crystal & space group & system & method & remark & result \\
\hline
NH$_4$⁺-assisted Si–O cleavage by aqueous HF$_2$⁻ in the Si(OSiH$_3$)(OH)$_2$-OSiH$_3$ model of SiO$_2$ & - & 1 M pre-complexed etchant, +3 explicit H2O, associative route & ωB97M-V/C-PCM//B3LYP-D4 & this method missed its lab check & Gibbs energy of activation at 25 °C taken as the largest increase from the reactants or any preceding minimum 54.8 kJ/mol; log10 of the pseudo-first-order Eyring rate constant per bond in s⁻¹ at 25 °C and 1 mol/L preassociated etchant 3.2 \\
glassy Ga$_2$O$_3$ & - & O atom (bonded to 3 Ga; 2.48 Å from the defect) at an O vacancy (charge +2; the missing O was bonded to 3 Ga; nearest metals Ga at 2.3 Å, Ga at 2.4 Å, Ga at 2.7 Å, Ga at 3.0 Å and Ga at 3.3 Å) & HSE06 on r²SCAN geometries & such values missed their lab check; a learned potential made the glass & ¹⁷O quadrupole coupling C_Q (eQV_zz/h) 5.66 MHz \\
excess In atom in a SiC:H dielectric with 42% H & - & defect charge +1, energetically preferred site of each cell, arithmetic mean over cells & DFT (r2SCAN) & this method missed its lab check; the glass is a bond-switching model & d$_{min}$(In–X), X = any neighbouring atom 2.29 angstrom \\
monoclinic ZrO$_2$ with a ($\bar{1}$02) twin boundary & - & - & hybrid DFT (HSE06) & from thin grains and few k-points, so it can be tenths of an eV off & calculated gap energy E$_g$ 4.77 eV; highest occupied state energy referenced to the bulk valence-band maximum 0.29 eV; lowest empty level referenced to the bulk CBM -0.17 eV \\
bare Mo(110) & - & reaction AlHMe2 → AlMe2* + H* (dissociative adsorption), 1.12 nm² cell & RPBE//r²SCAN+rVV10 & not checked against measurements & precursor-state adsorption energy before reaction (negative = bound) -1.72 eV; energy of the product relative to the separated reactants -1.75 eV \\
amorphous HfO$_2$ film surface with an areal OH density of 6.7/nm² & - & dichlorobis(cyclopentadienyl)hafnium adsorbed on a full inhibitor layer of acetic acid (bound by AcOH + OH* → C2H3O2* + H2O; 6.7 per nm²), less one molecule per cell,, lateral cell area: 1.19 nm² & transition-state theory on r²SCAN+rVV10 & not checked against measurements; a better pose may have been missed; one patch of a glass that a learned potential made; with estimated vibrations & Arrhenius E$_a$ for molecular desorption at 250 °C 0.65 eV; log₁₀ of the Arrhenius prefactor for desorption of the intact molecule, in s⁻¹, at 250 °C 17.6; base-10 logarithm of the rate constant for desorption of the intact molecule in s⁻¹ at 150 °C 9.9; base-10 logarithm of the rate constant for desorption of the intact molecule in s⁻¹ at 250 °C 11.4; base-10 logarithm of the rate constant for desorption of the intact molecule in s⁻¹ at 350 °C 12.4 \\
aqueous conversion of [Ag(C2O4)(H2O)2]⁻ (roughly tetrahedral, singlet, ligand bound by 2 carboxyl O) to [Ag(C2O4)(H2O)]⁻ (trigonal planar, singlet, ligand bound by 2 carboxyl O) & - & balanced by liquid water; ligand, in any protonation state: oxalate & LC-ωPBE-D3(BJ)/SMD//B3LYP-D4 with no outer waters & not checked against measurements & standard Gibbs free energy change at 25 °C -7.4 kJ/mol \\
AlN(10-10), with one F on each top Al and one H on each top N & - & etch step *AlF + *NH + HF(g) + H2O(g) → *AlF-F + *NH-H + H2O(g) (HF splitting its H-F bond over AlF and NH, with H2O as the proton's relay), 0.93 nm² cell & r²SCAN+rVV10 & - & energy of the highest occupied state of the initial slab, referenced to vacuum -8.55 eV; lowest unoccupied level of the slab relative to the vacuum level before reaction -3.28 eV; highest occupied energy level of the slab relative to vacuum after the reaction step and removal of any gaseous product -8.78 eV; vacuum-aligned lowest unoccupied level of the product slab, free of gaseous products -3.52 eV \\
TiO$_2$ crystallized in the anatase phase & - & epitaxial (001) film, +0.5% in-plane biaxial strain, I41/amd symmetry & DD-PBE0 on r²SCAN+rVV10 geometries & not checked against measurements & calculated E$_g$ 3.44 eV \\
molybdenum tetrabromide & C2/m, monoclinic & - & RPBE//rev-vdW-DF2 & open d shells are described poorly without a U; only collinear orders in a small cell were searched & net moment m per formula unit 0.91 μB; maximum local magnetic moment 0.73 μB \\
NiSi(010) (clean surface, Pnma indexing, b = shortest axis) & - & surface Si atom (bonded to Si and 3 Ni, and to 2 O of the adsorbate; 0.6 Å above the adsorbate-free surface's top heavy atom) beside reacted RuO4 (split into O3Ru (on Ni and Si) and O (on Si)), coverage = 0.89/nm2 & r²SCAN ΔSCF on r²SCAN+rVV10 geometries & its lab check passed, but had no case like this; the thin slab distorts; the surface is metastable, as it has a lower form; other products may be lower & Si 2p3/2 core-level binding energy relative to E$_F$ (calibrated against one experimental peak) 100.80 eV; ΔE$_B$(Si 2p3/2) relative to the substrate line 1.23 eV; initial-state Si 2p3/2 chemical shift referenced to the substrate signal 0.77 eV; final-state contribution to the Si 2p3/2 core-level shift relative to the substrate peak 0.46 eV \\
an extra Cu atom in amorphous SiOₓ with x = 1.5 & - & charge 0, mean over cells' lowest sites & DD-PBE0 on r²SCAN geometries & not checked against measurements; the glass is a bond-switching model; the glass settled further in some cells & solution energy relative to a free Cu atom -0.51 eV \\
diamond cubic silicon & - & Sb$_{Si}$-N$_{i}$ pair, charge +1, spin 1/2, about Cs symmetry, nucleus: Si with 4 Si at 2.34 to 2.36 Å, 5.7 Å from the atom with the most spin, mean of 2 alike & hybrid DFT (HSE06) & sensitive to the k-mesh; the isotropic part lacks core polarization & Fermi-contact hyperfine coupling a for silicon-29 -11.6 MHz; ²⁹Si dipolar hyperfine coupling T (A∥ = a$_{iso}$ + 2T) -1.21 MHz \\
α-cristobalite SiO2(101) with 4.9 single silanols per nm² & - & surface O atom (bonded to Si, and to Si of the adsorbate; level with the adsorbate-free surface's top heavy atom) beside the adsorbed product of the step O-SiH(NMe2)2* + H → O-SiH(NMe2)(NMeCH2)* + H2 (earlier: SiH(NMe2)3 binds at O-H and loses NMe2 as HNMe2), coverage 0.61 per nm² & HSE06 ΔSCF on r²SCAN+rVV10 geometries & its lab check passed, but had no case like this; the product may have lower forms & O 1s XPS peak position on a binding-energy scale zeroed at the adsorbate-free surface's vacuum level and calibrated with one measured line 537.56 eV; ΔE$_B$(O 1s) relative to the substrate line -0.39 eV \\
glassy InGaZnO$_4$ & - & O atom (of a hydroxyl; neighbours Ga at 1.87 Å (which has 4 O), Zn at 2.09 Å (4 O), Zn at 2.09 Å (4 O); H at 1.000 Å; 1.0 Å from the defect) at interstitial H (charge +1; as a hydroxyl; nearest metals Ga at 2.5 Å, Zn at 2.5 Å, Zn at 2.5 Å, Zn at 2.6 Å and Ga at 3.0 Å) & HSE06 ΔSCF on r²SCAN geometries & a learned potential made the glass; without the cell's charged background, about 0.2 eV higher per unit of positive charge & O 1s core-level binding energy shift relative to the O average in the defect-free film 2.14 eV \\
CaSi & Cmcm & Ca-Si divacancy & PBEsol + transition-state theory with r²SCAN vibrations & the same calculation in r2SCAN missed its lab check on diffusion in compounds; a lower path may exist & base-10 logarithm of the a-axis defect diffusivity in cm²/s at 300 °C -17.2 \\
amorphous In-Ga-Zn-O (In:Ga:Zn = 10:1:1) & - & O atom (bonded to 3 In at 2.05 to 2.21 Å), defect-free, melt-quenched sample 1 & r²SCAN with semicore states & such values missed their lab check; a learned potential made the glass & ¹⁷O quadrupole coupling C_Q (eQV_zz/h) 5.62 MHz \\
elementary step HCl* + O* → OH* + Cl* on tetragonal WSi$_2$(112) with Si termination & - & - & RPBE//rev-vdW-DF2 & not checked against measurements; the surface itself rearranges & ΔE$_r$ (each adsorbed species calculated separately) -1.90 eV \\
HZO & Pc, monoclinic & C$_{O}$-H$_{i}$ pair, polar o-phase, (001) planes stacked Hf/Zr/Hf/Zr, q = -3, O site with 2 × d(Hf–O) of 2.13–2.25 Å and 2 × d(Zr–O) of 2.13–2.26 Å & DFT (r2SCAN) & - & QTAIM charge of a single Zr atom 3.0 Å away from the defect centre 2.58 e; QTAIM charge of a single O atom 3.0 Å away from the defect centre -1.32 e; QTAIM charge of a single Hf atom 3.3 Å away from the defect centre 2.63 e; QTAIM charge of a single Zr atom 3.4 Å away from the defect centre 2.50 e; QTAIM charge of a single O atom 3.5 Å away from the defect centre -1.32 e; QTAIM charge of a single O atom 3.6 Å away from the defect centre -1.32 e \\
gaseous ethylenediamine & - & C atom (bonded to 2 H, N and C; one of 2 alike), isolated molecular species & PBEsol ΔSCF on r²SCAN+rVV10 geometries & - & vacuum-referenced C 1s core-level binding energy calibrated against one experimental peak 291.35 eV; C 1s XPS peak shift in binding energy, referenced to C with 4 bonded H neighbours in CH$_4$ vapour 0.51 eV \\
Al–Se pair (neutral atoms, isolated) & - & spin treatment: unrestricted, state: lowest found & scalar-relativistic r²SCAN & - & ⟨S²⟩ at 0.2 Å 3.75; ⟨S²⟩ at 0.25 Å 3.76; ⟨S²⟩ at 0.3 Å 3.75; ⟨S²⟩ at 0.35 Å 3.75; ⟨S²⟩ at 0.4 Å 0.79; ⟨S²⟩ at 0.45 Å 0.76 \\
pristine Co(0001) & - & C atom (in C6H6N; bonded to H and 2 C; one of 2 alike) of the adsorbed product of the step aniline → NHPh* + H* (aniline dissociates at a bond to H), coverage = 1.19/nm2 & r²SCAN on r²SCAN+rVV10 geometries & the product may have lower forms & ground-state partial charge on C from Bader analysis -0.16 e; net Bader charge of the core-ionized carbon atom, core-hole charge included -1.24 e; adsorbate Bader electron gain in the core-hole state (overstates charge transfer) 0.80 \\
wurtzite AlN with 12.5% Ca on the cation sublattice compensated by V_N on 4.17% of N sites & - & stress-free, Al$_{42}$Ca$_6$N$_{46}$ SQS supercell, one configuration & r²SCAN+rVV10 & this method missed its lab check & ordinary component of the high-frequency dielectric tensor, E ⊥ c 4.64; electronic dielectric constant along [0001] 4.83 \\
otherwise clean Si(001)-2×1 with one Ga atom in the nearest like top site not bonded to the site & - & reaction Cl* + H* → HCl(g) (recombinative desorption) at neighbouring atoms of two dimers in one row (Si-Cl and Si-H), 2.36 nm² slab cell & r²SCAN+rVV10 & the saddle may be that of another motion & R(Cl-H) in the transition-state geometry, new bond 1.29 angstrom; d(Si–H) at the TS (bond cleaved) 3.58 angstrom; d(Si–Cl) at the TS (bond cleaved) 2.84 angstrom; lower-bound estimate of the transition structure's imaginary frequency 225 cm⁻¹ \\
free-standing 1T-SnSe$_2$ monolayer with Cl at the Se site & - & - & hybrid DFT (HSE06) & a carrier spreads over the cell; such sites, shapes and spins missed their lab check & total spin magnetization for charge state 0 1 μB; nearest-neighbour Cl–Sn distance in charge state 0 2.82 angstrom; Bader charge of the Cl atom in charge state 0 -0.67 e \\
the reaction CN* → C* + N* on Ni(111) & - & - & RPBE//rev-vdW-DF2 & - & forward activation barrier from the adsorbed reactant 1.95 eV \\
Σ3 asymmetric tilt grain boundary in face-centred cubic gold that joins an (55$\bar{7}$) plane to an ($\bar{1}$$\bar{1}$3) plane about the [1$\bar{1}$0] tilt axis & - & - & PBEsol + Landauer transport & the same calculation in r2SCAN missed its lab check; a lower structure may exist; may depend on the cell's size & resistance-area product 0.259 fΩ m²; mean electron reflection probability for incidence from the (55$\bar{7}$) grain 16.9 %; mean electron reflection probability for incidence from the ($\bar{1}$$\bar{1}$3) grain 19.6 %; Landauer conductance per unit cross-sectional area 0.7042 ×10¹⁵ S/m² \\
bare Ru(0001) surface & - & tricarbonyl(trimethylenemethane)ruthenium adsorbed on a full inhibitor layer of pentanenitrile (bound by BuCN → C5H8N* + ½ H2; 2.5 per nm²), less one molecule per cell,, 10 Pa gas pressure, 1.57 nm² cell & transition-state theory on optB88-vdW//r²SCAN+rVV10 & not checked against measurements; with estimated vibrations & lg θ$_{eq}$ for molecular adsorption at 250 °C, with no reactions considered 0.0 \\
wurtzite gallium nitride & - & H$_{i}$-N$_{i}$ pair, q = 0, point group C1 & PBEsol at r²SCAN's lattice & - & H–N bond length at the defect 1.043 angstrom; H···A distance (A = nearest acceptor faced by the defect H, here N) 2.072 angstrom; N–N bond length at the defect 1.431 angstrom \\
bare α-Al2O3(0001) & - & surface O atom (bonded to 5 Al; 2.2 Å below the adsorbate-free surface's top heavy atom; one of 2 alike) beside reacted SiF2 (split into Si (on O) and 2 × F (on Al)), coverage 0.73 per nm² & HSE06 ΔSCF on r²SCAN+rVV10 geometries & its lab check passed, but had no case like this; other products may be lower & O 1s XPS peak position on a binding-energy scale zeroed at the adsorbate-free surface's vacuum level and calibrated with one measured line 535.61 eV; ΔE$_B$(O 1s) relative to the substrate line 0.37 eV \\
reaction NbCp(CO)2* → NbCp(CO)* + CO* on Si-terminated NbSi2(10-12) & - & - & r²SCAN+rVV10//rev-vdW-DF2 & the same calculation in rev-vdW-DF2 missed its lab check; the surface itself rearranges & forward activation barrier from the adsorbed reactant 0.44 eV \\
4H-SiC & P63mc & As on C's site, 4H polytype, hexagonal (h) C site, charge +1, no free-carrier scattering, averaged over directions & r²SCAN + T-matrix and Boltzmann transport & this method missed its lab check on dopants that give free carriers; the defect's scattering is probably a little low & defect concentration for a 10% reduction in lattice thermal conductivity at 300 K 2.9e+18 cm^-3; defect concentration for a 50% reduction in lattice thermal conductivity at 300 K 6.5e+19 cm^-3 \\